DFT results

LDA predicts that Nb2WO6 in P42/mnm (remark: doubtful: it includes the strain energy of another functional's geometry) has a heat of formation of -2.76 eV per atom.
PBE+D3(BJ) gives Zn₂MgO₃ in P6₃mc, no. 186 (remark: doubtful: it includes the strain energy of another functional's geometry) a heat of formation of -1.88 eV per atom.
GGA-PBE predicts that NbTiGe₂ in R-3m, no. 166 has a heat of formation of -0.31 eV per atom.
LDA predicts that VInTe₄ in P2₁/m, no. 11 (spins ferromagnetic) (remark: doubtful: it includes the strain energy of another functional's geometry) has a heat of formation of -0.15 eV per atom.
GGA-PBEsol predicts that LiNaSe₂ in P6₃/mmc, no. 194 has a heat of formation of -0.81 eV per atom.
r2SCAN+rVV10+SOC predicts that PTaC2 in R3m (remark: doubtful: it includes the strain energy of another functional's geometry) has a heat of formation of 0.30 eV per atom.
PBE+U gives MnMg₂O₄ in Pbam, no. 55 a heat of formation of -2.56 eV per atom.
GGA-PBEsol predicts that Fe₄Ni₃ in C2/m, no. 12 has a heat of formation of 0.12 eV per atom.
PET-OMat-S (machine-learned potential) gives MoHfSi in F-43m, no. 216 a heat of formation of 0.38 eV per atom.
rSCAN predicts that TaCa₂O₄ in Cmce, no. 64 (remark: doubtful: it includes the strain energy of another functional's geometry) has a heat of formation of -3.08 eV per atom.
SevenNet-l3i5 (machine-learned potential) predicts that ZnCaF₄ in Cmmm, no. 65 has a heat of formation of -3.13 eV per atom.
SCAN gives LiNiSi2 in Cmcm (remark: doubtful: it includes the strain energy of another functional's geometry) a heat of formation of -0.25 eV per atom.
AM05 predicts that GeSb₂Te₄ in I-4m2, no. 119 (remark: doubtful: it includes the strain energy of another functional's geometry) has a heat of formation of 0.01 eV per atom. In the lab, GeSb2Te4 (phase not stated) shows a formation enthalpy of -92 kJ/mol.
GGA-PBE gives GaScN2 in P3m1 a heat of formation of -1.06 eV per atom.
r²SCAN gives Pd2FeNiO4 in C2/m (remark: doubtful: it includes the strain energy of another functional's geometry) a heat of formation of -0.98 eV per atom.
MACE-MPA-0 (machine-learned potential) gives RuSnBa₂O₆ in C2/m, no. 12 a heat of formation of -1.96 eV per atom.
r²SCAN gives Ti₃SrBa₂O₉ in Amm2, no. 38 (remark: doubtful: it includes the strain energy of another functional's geometry) a heat of formation of -3.46 eV per atom.
MACE-MPA-0 (machine-learned potential) gives SnVS₄ in P3m1, no. 156 (remark: doubtful: it includes the strain energy of another functional's geometry) a heat of formation of -0.50 eV per atom.
GGA-PBEsol gives a nanosheet of ZrCl₂ a heat of formation of -1.76 eV per atom.
PET-OMAD-S (machine-learned potential) gives Al₂LiNaSe₄ in P4/mmm, no. 123 a heat of formation of -0.72 eV per atom.
r²SCAN gives Si₄C₃Ge in R3m, no. 160 (remark: doubtful: it includes the strain energy of another functional's geometry) a heat of formation of 0.03 eV per atom.
LDA gives Cd3Zn5S8 in P3m1 (remark: doubtful: it includes the strain energy of another functional's geometry) a heat of formation of -0.78 eV per atom.
LDA gives wurtzite AlAs a heat of formation of -0.47 eV per atom. In the lab, AlAs (F-43m) shows a formation enthalpy of -27.8 kcal/mol (298 K).
GGA-PBE gives CoRuSi₄ in R-3m, no. 166 a heat of formation of -0.33 eV per atom.
PBE+D3 predicts that HgMgBr₄ in P-4m2, no. 115 has a heat of formation of -1.17 eV per atom.
revPBE+D3(BJ) predicts that Sn₂Ge₂SSe₇ in Cm, no. 8 (remark: doubtful: it includes the strain energy of another functional's geometry) has a heat of formation of -0.27 eV per atom.
GGA-PBEsol predicts that AgNiCu2 in P4mm has a heat of formation of 0.11 eV per atom.
GGA-PBEsol predicts that CsPbI2Br in Pmmm (started as Pmmm) has a heat of formation of -1.23 eV per atom.
GGA-PBEsol gives Sn₂ZrBa₃O₉ in P4/mmm, no. 123 a heat of formation of -2.68 eV per atom.
SCAN gives NbTaK₂O₆ in P4/mmm, no. 123 (remark: doubtful: it includes the strain energy of another functional's geometry) a heat of formation of -2.83 eV per atom.
rev-vdW-DF2 gives B₂NSb in P-6m2, no. 187 a heat of formation of 1.64 eV per atom.
GGA-PBEsol gives TaSiC₂ in P6₃mc, no. 186 a heat of formation of 0.10 eV per atom.